crystal  symmetry  case  functional  remark  result
Al3Sc  Pm-3m  L12 structure, in tension along [110], other stresses relaxed  RPBE  -  Cauchy stress at 15% tensile strain 8.76 GPa; Cauchy stress at 17.5% tensile strain 9.07 GPa; Cauchy stress at 20% tensile strain 8.97 GPa; Cauchy stress at 22.5% tensile strain 5.39 GPa
the gas-phase dissociative electron attachment e⁻ + CrH2 → CrH⁻ + H  -  -  CCSD(T)//ωB97X-D3(BJ)  not checked against measurements; a ground state's spin is unsure  Eth (thermochemical, 0 K) 1.65 eV
diamond cubic Si  Fd-3m  Al on Si's site next to interstitial O, charge 0, spin 1/2, about Cs symmetry, nucleus: Si with 4 Si at 2.36 to 2.37 Å, 3.66 Å from the atom with the most spin, mean of 2 alike  HSE  this charge is never the stable one; probably depends on the cell's size; sensitive to the k-mesh; the isotropic part lacks core polarization  smallest-magnitude principal value of the ²⁹Si hyperfine tensor -3.71 MHz; median-magnitude eigenvalue of A(²⁹Si) -4.09 MHz; silicon-29 hyperfine interaction along the principal axis of strongest coupling -15.3 MHz
(0001) surface of GaN, hydrogen-terminated away from the reaction site  -  reaction SiH4(g) + NH2* → NH(SiH3)* + H2(g) (exchange with a surface group; the two bonds swap partners) at a surface Ga atom, fractional H surface coverage 0.75, Ga-H at a neighbouring site, slab supercell with 1.05 nm² surface area per side  r2SCAN+rVV10  the saddle covers only a later part of the step; the surface rearranged as it relaxed  R(Si-N) in the transition-state geometry, new bond 1.74 Å; R(H-H) in the transition-state geometry, new bond 0.89 Å; d(Si–H) at the TS (bond cleaved) 4.01 Å; d(N–H) at the TS (bond cleaved) 1.58 Å; lower-bound estimate of the transition structure's imaginary frequency 506 cm⁻¹
bare Ge(001)-2×1 surface  -  reaction PH3(g) → PH2* + H* (dissociative adsorption; PH2 goes to the Si atom and H to the Ge atom) at the two atoms of one dimer (bare Ge and bare Si), slab model with a 2.56 nm² lateral cell  HSE06-D3(BJ)//r2SCAN+rVV10  r2SCAN+rVV10 missed its lab check on barriers  Ea from the adsorbed state 0.91 eV; transition-state energy relative to the separated reactants -0.42 eV; reverse barrier height Eb,rev 1.49 eV
reaction 13/3 Al(CH3)3(g) + TiI4(g) + 13/2 H2(g) → Al3Ti(s) + 4/3 AlI3(g) + 13 CH4(g)  -  -  CCSD(T) with measured sublimation enthalpies and rev-vdW-DF2's formation energy of the solid  -  ΔHr at 298 K -8.96 eV
the reaction PF3* → PF2* + F* on Si-terminated tetragonal MoSi2(112)  -  -  harmonic transition-state theory on optB88-vdW//rev-vdW-DF2  the same calculation in rev-vdW-DF2 missed its lab check on barriers  decadic logarithm of the forward rate coefficient in s⁻¹ at 200 °C 12.0; decadic logarithm of the forward rate coefficient in s⁻¹ at 300 °C 12.1; decadic logarithm of the forward rate coefficient in s⁻¹ at 400 °C 12.2; log10 of the reverse rate coefficient in s⁻¹ per surface site at 300 °C, for unit coverages of the reacting species -1.0; log10 of the reactive sticking coefficient at 300 °C -2.1
alpha-Al2O3  -  C at the Al position next to Mg at the Al position, charge 0, atom: C with 3 O at 1.28 to 1.32 Å, part of the defect  PBEsol ΔSCF on r2SCAN geometries  such values missed their lab check; less sure, as charge may have moved towards the hole  C 1s BE shift referenced to the carbon-on-aluminum defect with charge +1 -0.43 eV
CaCu5-type Cu5Y  -  crystal structure from r2SCAN  PBEsol + Boltzmann transport with a constant mean free path  not checked against measurements  orbital MR (B ⊥ I, Bλ = 100 T nm, three-axis average) 3.0 %; orbital MR (B ⊥ I, Bλ = 1000 T nm, three-axis average) 55 %; longitudinal orbital magnetoresistance Δρ/ρ at Bℓ = 100 T nm, averaged over three axes 1.4 %; longitudinal orbital magnetoresistance Δρ/ρ at Bℓ = 1000 T nm, averaged over three axes 20 %
a free-standing (011) film of 8 cation layers cut from polar orthorhombic (Pca21) Hf0.5Zr0.5O2  -  polar axis c, Hf and Zr in alternate planes, with 1 × (OH⁻ added on the positive face and H⁺ added on the negative face) per 37 Å² cell  r2SCAN+rVV10  not checked against measurements  average bond length d_avg in cation layer 7 counted from the face on the positive side of the polarization 2.146 Å; average bond length d_avg in cation layer 8 counted from the face on the positive side of the polarization 2.087 Å
bare monoclinic ZrO2(-111)  -  O atom (bonded to C, and to Zr of the surface; O-C 1.27 Å, O-surface Zr 2.20 Å) of intact adsorbed Mo(CO)6, coverage 0.75 per nm²  r2SCAN+rVV10  -  Δz above the uppermost heavy atom of the adsorbate-free surface 1.3 Å
amorphous HfO2 with 10.0 HF nm⁻² adsorbed on the clean surface  -  periodic surface cell, 1.20 nm² in area  r2SCAN+rVV10  a rebuilt layer, which a real surface needn't reach; from a provisional projection; one patch of a glass that a learned potential made  pre-modification mean ICOHP of the back bonds to O that survive, at surface Hf that becomes bonded to 1 added F -4.66 eV; back-bond strength as mean ICOHP after modification, intact Hf–O bonds of surface Hf bonded to 1 added F -4.52 eV
cubic BAs  -  P at the As position, neutral charge state  r2SCAN + T-matrix and Boltzmann transport  this method missed its lab check  lattice thermal conductivity κL (300 K, 1e17 defects/cm³) 1440 W/m-K; κph (T = 300 K, n_def = 1 × 10¹⁸ cm⁻³) 1320 W/m-K; 300 K lattice thermal conductivity at a defect density of 1E19 cm-3 788 W/m-K; lattice thermal conductivity κL (300 K, 1e20 defects/cm³) 263 W/m-K; phonon heat conductivity for 1 × 10²¹ defects per cubic centimeter at room temperature 96.1 W/m-K
gas-phase reaction Te(iPr)2 → TeH(iPr) + propene  -  -  PBE0-D3(BJ)  not checked against measurements  reaction enthalpy at 298 K 99.8 kJ mol⁻¹; ΔS_rxn at 298 K and 1 bar 189 J/(mol K)
methylated a-SiO2 (SiOCH model) with 2.8 Si-CH3 and 1.4 OH per nm²  -  bis(ethylcyclopentadienyl)ruthenium adsorbed on a full inhibitor layer of HCOOH (bound by HCOOH + OH* → CHO2* + H2O; 1.4 per nm²), 1.45 nm² of surface per supercell  HSE06-D3(BJ)//r2SCAN+rVV10  not checked against measurements; one patch of a glass that a learned potential made; the slab may have a lower form  energy change on adsorption of the intact molecule (negative if bound) -0.78 eV
the gas-phase dissociative electron attachment e⁻ + C3F8 → C2F5⁻ + CF3  -  parent molecule: octafluoropropane  r2SCAN-D4//ωB97X-D3(BJ)  not checked against measurements  Eth (thermochemical, 0 K) 1.96 eV
gaseous Fe(CO)(NO)2⁺  -  doublet, cation of: carbonyldinitrosyliron  ωB97X-D3(BJ)  -  lowest Hirshfeld spin population on one nitrosyl ligand -0.94; highest Hirshfeld spin population on one nitrosyl ligand -0.90
a-InGaZnO (In:Ga:Zn = 3:1:1)  -  H atom (neighbours Ga at 1.66 Å (which has 4 O), In at 2.03 Å (4 O), In at 2.37 Å (5 O); nearest O at 2.18 and 2.44 Å) at an O vacancy holding one H (charge -1; as H on metal; the missing O was bonded to 3 In and 1 Ga; nearest metals Ga at 1.4 Å, In at 2.0 Å, In at 2.5 Å, In at 3.6 Å and Ga at 3.9 Å)  HSE06 on r2SCAN geometries  such values missed their lab check, which had only other elements; a learned potential made the glass; metals trap two of the electrons, and in HSE06 such forms are almost never as stable as charge +1  ²H quadrupole coupling constant C_Q 0.044 MHz; quadrupolar asymmetry 0.47
PO⁺ + H + 2e⁻ channel in electron ionization of gaseous P(O)H  -  -  r2SCAN-D4//ωB97X-D3(BJ)  not checked against measurements  Eth (thermochemical, 0 K) 11.30 eV
diamond-cubic Ge  Fd-3m  Y on Ge's site  r2SCAN with HSE06 band edges  an unsure finite-size correction; not converged with the cell's size; spin-orbit coupling matters here, and is left out; a charge may not be stable; less sure for a partly filled d or f shell; this method missed its lab check  transition level (+/-) above Ev 0.05 eV; transition level (+/-) below Ec 0.71 eV
a-InGaZnO4 (cooling rate 3 K/ps)  -  O atom (bonded to 3 In and 1 Ga; 3.96 Å from the defect) at interstitial H (charge -1; as H on metal; nearest metals Zn at 1.6 Å, Zn at 1.9 Å, In at 2.5 Å, Zn at 2.7 Å and In at 2.8 Å)  HSE06 on r2SCAN geometries  such values missed their lab check; a learned potential made the glass; usually not the lowest form at this charge; includes a lasting rearrangement of the glass  electric quadrupole coupling constant C_Q of the O-17 nucleus 2.53 MHz
polar orthorhombic (Pca21) Hf0.5Zr0.5O2 with La on 6.25% of the cation sites and compensating vacancies on 1.56% of the O sites  -  (001) film at +2% biaxial strain, one quasi-random Hf15Zr15La2O63 cell, single domain, axis 1 the long one and 3 along the polarization as counted from fluorite  LDA  not checked against measurements  elastic stiffness coefficient c11 (Voigt notation) 291 GPa; elastic stiffness coefficient c22 (Voigt notation) 350 GPa; elastic stiffness coefficient c33 (Voigt notation) 330 GPa; elastic stiffness coefficient c23 (Voigt notation) 112 GPa; elastic stiffness coefficient c13 (Voigt notation) 94 GPa; elastic stiffness coefficient c12 (Voigt notation) 100 GPa
a-InGaZnO (In:Ga:Zn = 1:4:1)  -  O atom (bonded to 3 Ga; 3.43 Å from the defect) at interstitial H (charge -1; as H on metal; nearest metals Zn at 1.6 Å, Ga at 1.8 Å, Ga at 2.7 Å, Ga at 3.4 Å and Ga at 3.4 Å)  r²SCAN  such values missed their lab check; a learned potential made the glass; usually not the lowest form at this charge  electric quadrupole coupling constant C_Q of the O-17 nucleus 6.83 MHz; quadrupolar asymmetry 0.06
bare Ru(0001) surface  -  surface Ru atom (bonded to 9 Ru, and to Al of the adsorbate; level with the adsorbate-free surface's top heavy atom; one of 2 alike) beside reacted AlMeCl2 (split into CH3AlCl (on Ru) and Cl (on Ru)), areal coverage of 0.99 per square nanometer  r2SCAN+rVV10  other products may be lower  smallest bond length d(Ru–Ru) 2.57 Å; length of the longest ruthenium–ruthenium bond 2.76 Å; bond length between surface Ru and adsorbate Al 2.57 Å
N-doped amorphous In-Zn-O (one N_O, In:Zn = 1:2)  -  at the oxygen site bound to zinc at 2.02 and 2.04 Å and to indium at 2.09 and 2.16 Å prior to defect formation  HISS  a learned potential made the glass; not checked against measurements, and a related check on crystals missed; one site in one model  energy of reaction of ½N2 with the oxygen vacancy of charge 0 to give a filled site of charge -1 (Fermi level at the bottom of the conduction band, negative if energetically favourable) 0.62 eV; energy of reaction of ½N2 with the oxygen vacancy of charge +2 to give a filled site of charge -1 (Fermi level at the bottom of the conduction band, negative if energetically favourable) 0.58 eV
N substituting for O in a TiN(001)/monoclinic HfO2(010)/TiN(001) stack carrying 3.7 extra O atoms per nm²  -  2.1 Å from the terminating plane of the electrode at interface 1, local bonding 2 Hf + 1 Ti, density per area 9.4×10¹³ cm⁻²  LAK  one site in one model; only its sign was checked against measurements  ΔSBH for electrons (positive = increase in effective work function) 0.10 eV
gas-phase reaction [ZnClI]2 → 2 ZnClI  -  -  PBE0-D3(BJ)  not checked against measurements  enthalpy change of dissociation at 298 K 91.4 kJ mol⁻¹; ΔS_rxn at 298 K and 1 bar 150 J/(mol K)
second intermediate in the aqueous cleavage of the Si-H bond of Si(GeH3)2(SiH3)-H (a cluster model of SiGe) by OH⁻  -  3 further explicit waters, etchant at 1 mol/L, associative path; at this point: with the bond broken and a new group on the center  B3LYP-D4/C-PCM  -  Si(central)–H(leaving) bond length 3.412 Å; new Si–O bond length 1.660 Å; bond angle between the newly attached and departing groups 37 deg
conversion of adsorbed Ta(CH3)3Cl and adsorbed AlH3Cl into adsorbed TaH(CH3)3Cl and adsorbed AlH2Cl on Al-terminated Al3Ta(110)  -  -  harmonic transition-state theory on optB88-vdW//rev-vdW-DF2  the same calculation in rev-vdW-DF2 missed its lab check on barriers  common logarithm of the rate constant of the forward reaction in s⁻¹ per site, at 200 °C and unit coverages 7.3; common logarithm of the rate constant of the forward reaction in s⁻¹ per site, at 300 °C and unit coverages 8.4; common logarithm of the rate constant of the forward reaction in s⁻¹ per site, at 400 °C and unit coverages 9.2; log10 of the reverse rate coefficient in s⁻¹ per surface site at 300 °C, for unit coverages of the reacting species 8.0
CH3O adsorbed on Mo(110) precovered with 5.3 Br per nm²  -  1.12 nm² cell  optB88-vdW//rev-vdW-DF2  the same calculation in rev-vdW-DF2 missed its lab check on clean surfaces; the layer rearranges into a higher form than its reference, and a lower one may exist  formation energy E_f with respect to gaseous CH4, H2O and H2 -0.30 eV; adsorption energy penalty vs. the clean surface (positive = weaker binding) 0.33 eV
AlH(CH3)2Cl on the Al-terminated (100) surface of RuAl  -  -  rev-vdW-DF2  -  nearest-neighbor distance from adsorbate Al to surface Al 2.62 Å; smallest bond length between Al of the adsorbate and Ru of the surface 2.70 Å; smallest bond length between C of the adsorbate and Al of the surface 2.51 Å; smallest bond length between Cl of the adsorbate and Al of the surface 2.28 Å; smallest bond length between H of the adsorbate and Al of the surface 1.70 Å; largest Al-C bond length inside the adsorbate 2.06 Å
a-InGaZnO (In:Ga:Zn = 2:1:1)  -  In atom (bonded to 5 O; 3.63 Å from the defect) at an O vacancy (charge +2; the missing O was bonded to 1 In and 2 Ga; nearest metals In at 2.1 Å, Ga at 2.6 Å, Ga at 2.7 Å, Zn at 3.2 Å and In at 3.3 Å)  r²SCAN  such values missed their lab check, which had only other elements; a learned potential made the glass  indium-115 quadrupolar coupling C_Q 247 MHz; quadrupolar asymmetry 0.32